Calculated properties

1. SnLa₂SrO₆ (space group R3, No. 146), cerium substitutional on lanthanum (Ce_La) (site 2 of 2), 1 out of 8: PBEsol substitutional energy 0.66 eV
2. Ga₃FeSc (space group Pm3̄m, No. 221), silicon substitutional on gallium (Si_Ga) (10-fold site), 1 out of 18: PBEsol substitutional energy -0.34 eV
3. Al₆Co₅ (space group C2/m, No. 12), gallium substitutional on aluminum (Ga_Al) (12-fold site), 1 out of 18: HSE06 substitutional energy 0.47 eV
4. ordered WSe₀.₅Te₁.₅, antimony substitutional on tellurium (Sb_Te) (site 1 of 3) in a sheet, 1 out of 18: r2SCAN (remark: doubtful) substitutional energy 1.42 eV
5. GeSi₁₂C₃ (space group Cm, No. 8), boron substitutional on carbon (B_C) (site 1 of 3), 1 out of 6: HSE06 (remark: doubtful: it includes the strain energy of another functional's geometry) substitutional energy -0.96 eV
6. Mg2IrCuO6 (space group R3), Ni substituting for Cu, 1 in 4: r2SCAN+rVV10 (remark: doubtful: the cells may be in different spin or electronic states, so their differences needn't come from the stated change) substitutional energy -2.07 eV
7. In₁₂La₃Mg (space group P4/mmm, No. 123), strontium substitutional on lanthanum (Sr_La) (site 1 of 2), 1 out of 6: r2SCAN substitutional energy 0.92 eV
8. Sr4GaBi (space group C2/c), Ge substituting for Bi, 1 in 4: PBEsol substitutional energy 0.92 eV
9. ordered In₀.₄Ga₀.₆As₀.₆Sb₀.₄ (space group Cm, No. 8), tin substitutional on arsenic (Sn_As) (site 1 of 3), 1 out of 9: r2SCAN+D3(BJ) (remark: doubtful) substitutional energy 1.14 eV
10. Zn₂CdSTe₂ (space group Imm2, No. 44), bromine substitutional on sulfur (Br_S), 1 out of 5: WC (remark: doubtful: it includes the strain energy of another functional's geometry) substitutional energy 1.06 eV
11. ordered Ge₀.₁₂₅Si₀.₈₇₅ (space group R3m, No. 160), antimony substitutional on silicon (Sb_Si) (site 12 of 14), 1 out of 42: HSE06 substitutional energy 1.18 eV
12. SnTeS₄ (space group Pmn2₁, No. 31), indium substitutional on tellurium (In_Te), 1 out of 4: SCAN+rVV10 substitutional energy -1.34 eV
13. BiRu₂Ba₃O₉ (space group P3̄m1, No. 164), boron substitutional on oxygen (B_O) (next to 1 Ru), 1 out of 18: HSE06 (remark: doubtful: the cells may differ in a second way, such as a distortion that only some of them made, so their differences needn't come from the stated change) substitutional energy 4.34 eV
14. Cd₂P₃I (space group C2/c, No. 15), bromine substitutional on iodine (Br_I), 1 out of 6: r2SCAN substitutional energy -0.49 eV
15. MoWTi₂C₃ (space group P1, No. 1), tantalum substitutional on molybdenum (Ta_Mo), 1 out of 4: r2SCAN substitutional energy -0.75 eV
16. ordered CdSnP₁.₅Sb₀.₅ (space group C2, No. 5), silicon substitutional on phosphorus (Si_P) (site 2 of 2), 1 out of 12: r2SCAN substitutional energy 1.45 eV
17. Nb, palladium on a lattice site (Pd_Nb), 1 out of 32: r2SCAN substitutional energy -0.69 eV
18. Al₃Zn₃Hf₂ (space group Pmmm, No. 47), gallium substitutional on zinc (Ga_Zn) (next to 4 Al, 4 Hf and 4 Zn), 1 out of 12: HSE06 substitutional energy -0.34 eV
19. CaP (space group P6̄2m, No. 189), lead substitutional on phosphorus (Pb_P) (site 1 of 2), 1 out of 18: optB86b-vdW (remark: doubtful: it includes the strain energy of another functional's geometry) substitutional energy 2.64 eV
20. Ti₂HfGeO₈ (space group Pmm2, No. 25), bismuth substitutional on germanium (Bi_Ge), 1 out of 4: r2SCAN+D3(BJ) (remark: doubtful: it includes the strain energy of another functional's geometry) substitutional energy 3.27 eV
21. Fe₆Si (space group R3̄m, No. 166), ruthenium substitutional on iron (Ru_Fe) (next to 8 Fe), 1 out of 24: OFR2 (remark: doubtful: it includes the strain energy of another functional's geometry) substitutional energy 0.65 eV
22. AlPt₃ (space group P4/mbm, No. 127), chromium substitutional on platinum (Cr_Pt) (site 1 of 3), 1 out of 24: PBEsol substitutional energy 0.67 eV
23. TlMgKSiTe₄ (space group I222, No. 23), selenium substitutional on tellurium (Se_Te), 1 out of 16: HSE06 substitutional energy -0.52 eV
24. Ag4Al7 (space group P1), Li substituting for Ag (site 2 of 4), 1 in 12: r2SCAN substitutional energy -0.49 eV
25. GaTi₂N MAX phase, hafnium substitutional on titanium (Hf_Ti), 1 out of 16: LDA (remark: doubtful: it includes the strain energy of another functional's geometry) substitutional energy 0.38 eV
26. ordered InP₀.₄As₀.₂Sb₀.₄ (space group F222, No. 22), iron substitutional on indium (Fe_In) (next to 4 Sb), 1 out of 15: MACE-MPA-0 (machine-learned potential) substitutional energy 1.28 eV
27. NaO₄I (space group C2/c, No. 15), calcium substitutional on sodium (Ca_Na), 1 out of 4: PET-OMAD-S (machine-learned potential) substitutional energy -3.85 eV
28. lithium niobite (NbLiO₂), nickel substitutional on lithium (Ni_Li), 1 out of 8: LAK (remark: doubtful: it includes the strain energy of another functional's geometry) substitutional energy 4.32 eV
29. GaCr₂C MAX phase (space group P6₃/mmc, No. 194), lead substitutional on gallium (Pb_Ga), 1 out of 8: r2SCAN+rVV10 (remark: doubtful: the cells may be in different spin or electronic states, so their differences needn't come from the stated change) substitutional energy 0.33 eV
30. Al₂Ta₃C (space group P4₁32, No. 213), chlorine substitutional on carbon (Cl_C), 1 out of 4: HSE06 (remark: doubtful: it includes the strain energy of another functional's geometry) substitutional energy 3.36 eV
31. TaSi2 (space group P3212), Ir substituting for Ta, 1 in 9: r2SCAN substitutional energy 1.42 eV
32. AlN (space group Fm-3m), Zn substituting for Al, 1 in 16: r2SCAN (remark: doubtful) substitutional energy 4.88 eV